Computed values

1. TaRu5 (C2/c), neutral Ru-on-Ta antisite, 36-atom cell: DFT-PBEsol electronic DOS in a window of about ±0.4 eV centered on the Fermi energy 0.995 states/eV per atom
2. Nb$_3$AsTe$_3$ (P6$_3$/m), Sn incorporated on the As sublattice (SnAs), 1 in 6: r2SCAN+SOC electronic DOS in a window of about ±0.4 eV centered on the Fermi energy 0.417 states/eV per atom
3. CaLa$_5$S$_8$ (I$\bar{4}$): vdW-DF-cx electronic DOS in a window of about ±0.4 eV centered on the Fermi energy 0.513 states/eV per atom
4. Ba5InSi2 (I4/mcm): MS1 electronic DOS in a window of about ±0.4 eV centered on the Fermi energy 0.807 states/eV per atom
5. Ca$_5$Ge$_3$ (I4/mcm), Si incorporated on the Ge sublattice (SiGe) (8-fold site), 1 in 12: DFT-PBEsol electronic DOS in a window of about ±0.4 eV centered on the Fermi energy 0.537 states/eV per atom
6. Cr$_3$C$_2$ (Cmcm), Si incorporated on the C sublattice (SiC) (6-fold site), 1 in 12: DFT-HSE06 (remark: doubtful: the run may have ended in a false, metastable or unconverged electronic or spin state) electronic DOS in a window of about ±0.4 eV centered on the Fermi energy 0.489 states/eV per atom
7. NaAlSi (P4/nmm), Zn incorporated on the Si sublattice (ZnSi), 1 in 8: DFT-PBEsol electronic DOS in a window of about ±0.4 eV centered on the Fermi energy 0.238 states/eV per atom
8. CmO$_2$ (Fm$\bar{3}$m): DFT-HSE06 (remark: doubtful) electronic DOS in a window of about ±0.4 eV centered on the Fermi energy 0.257 states/eV per atom, spin polarization around the Fermi energy 100 %
9. Hf$_3$Pd$_5$ (P4/mmm), Zn incorporated on the Pd sublattice (ZnPd) (site 2 of 3), 1 in 20: DFT-PBEsol electronic DOS in a window of about ±0.4 eV centered on the Fermi energy 0.538 states/eV per atom
10. Mg$_3$Y$_3$AgCuZn (P$\bar{6}$): r2SCAN+D3(BJ)-ATM electronic DOS in a window of about ±0.4 eV centered on the Fermi energy 0.779 states/eV per atom
11. ZrBi (P4/nmm), neutral C interstitial, 32-atom cell: DFT-r2SCAN electronic DOS in a window of about ±0.4 eV centered on the Fermi energy 0.551 states/eV per atom
12. Pd$_2$AgSe$_4$ (I4$_1$/amd), In incorporated on the Ag sublattice (InAg), 1 in 4: rev-vdW-DF2 electronic DOS in a window of about ±0.4 eV centered on the Fermi energy 0.511 states/eV per atom